Simulation summary

| Crystal | Method | Ir-H internuclear separation (center-ligand) [Å] | Shortest Ir-F bond in the coordination sphere of the central atom [Å] | d_max(Ir-F), center to ligand [Å] | Central Ir atomic charge from intrinsic atomic orbitals [e] | QTAIM atomic charge q(Ir) at the central atom [e] |
|---|---|---|---|---|---|---|
| gaseous IrHF5 | PBE0-D3(BJ) | 1.592 | 1.832 | 1.915 | 2.23 | 2.50 |